| Crystal | System | Functional | Bond order (Wiberg) of the B–O linkage to the departing fragment | q<sub>IAO</sub>(central B) [e] | Intrinsic atomic orbital (IAO) charge of the departing oxygen [e] |
|---|---|---|---|---|---|
| second transition state in the aqueous cleavage of the B-O bond of B(OH)2-OSi(OH)3 (a cluster model of borosilicate glass) by OH⁻ | 6 further explicit waters, etchant at 1 mol/L, associative path; at this point: 2 H transfers | ωB97M-V/SMD//B3LYP-D4 | 0.79 | 0.87 | -0.92 |